Calculated properties

[r2SCAN meta-GGA] GdRu2B2 in #70, (101) face: electron work function = 3.85 eV